DFT results

Li6Ni in R-3m | DFT (LDA) | average DOS within approximately ±0.2 eV of the Fermi level 0.440 states/eV per atom